At the r2SCAN with HSE06 band edges level, the oxygen self-interstitial (O(i)) in NdB3O6 (neodymium metaborate) (C2/c, #15) (in the growth that favours it most) (remark: further charges may be stable) shows a formation energy with the Fermi level at midgap of -0.40 eV.
According to r2SCAN with HSE06 band edges, a lithium substitutional on cadmium (LiCd) in rock-salt cadmium sulfide (in the growth that favours it most) has a formation energy with the Fermi level at midgap of 0.42 eV.
At the r2SCAN with HSE06 band edges level, Cl on O's site in Bi4V2O11 (P-1) (site 2i at 0.02 0.76 0.49, in the growth that favours it most) (remark: further charges may be stable) shows a formation energy with the Fermi level at midgap of 1.18 eV.
According to r2SCAN with HSE06 band edges, an aluminum substitutional on lithium (AlLi) in ferroelectric lithium niobate (in the growth that favours it most) (remark: further charges may be stable) has a formation energy with the Fermi level at midgap of -2.59 eV.